DFT-r2SCAN gives Ni2 Pt1 V1 (No. 119) a volume of 12.2 Å³ per atom. DFT-r2SCAN predicts that Ru1 Si2 Ta2 (No. 127) has a quadrupole coupling size (Ru) of 10.4 MHz, a highest NQR line (Ru) of 3.12 MHz, a field gradient Vzz (Si) of 2.36 ×10²¹ V/m² and a field gradient's asymmetry (Si) of 0.97.